Crystal; Symmetry; Theory; Remark; Pugh ratio (K/G); vl [km/s]; Transverse speed of sound [km/s]; Debye velocity [km/s]; θD [K]; Glass limit of κ_lat [W m⁻¹ K⁻¹]
Sr2CaNi7B2; R-3m; r2SCAN meta-GGA; metallic, and in good metals electrons carry most of the heat; 2.06; 5.09; 2.76; 3.08; 381; 1.0